| Crystal | Space group | System | Theory | Calculated energy gap [eV] |
|---|---|---|---|---|
| Nb4ZrFe5 | P4/mmm | at 6 GPa | WC | 0.0 |